Calculated properties

Task: estimate the r2SCAN+rVV10 result for a freestanding HfO2 membrane with (010) faces and 6 cation layers, derived from the monoclinic P21/c polymorph (O → NH substitution, 2 per 26 Å² on each side) (remark: not checked against measurements).
Answer: surface stress along the cell's 5.09 Å edge (positive if tensile) -2.23 N/m, surface stress perpendicular to the cell's 5.09 Å edge (positive if tensile) 1.77 N/m and magnitude of the shear surface stress along the cell's 5.09 Å edge 0.68 N/m